Task: estimate the r2SCAN+rVV10 result for neutral Va_{Tl} in NbTlOBr₄ (space group No. 5) (under thallium-rich conditions).
Answer: formation energy without structural relaxation 2.73 eV

Q: What does r2SCAN+U+rVV10 give for C₆H₂₄Ba₂N₂NiO₂₄ (space group No. 2)?
A: The net moment μ_net of the free-standing layer is 2 μB per formula unit, the geometric thickness of one layer (without vdW radii) is 9.70 Å, the interlayer distance in the bulk crystal is 8.28 Å and the shortest interatomic distance between layers is 1.82 Å.